Calculations on brownmillerite Co<sub>2</sub>Ca<sub>2</sub>O<sub>5</sub> (Ima2, orthorhombic) with DFT (r2SCAN) (remark: not the ground state) yield a magnetization M of 0.7 μB per atom.
With r2SCAN+SOC, we obtain for orthorhombic Mo<sub>2</sub>SbP (Pmn2<sub>1</sub>, orthorhombic) an E<sub>form</sub> of -0.2 eV per atom.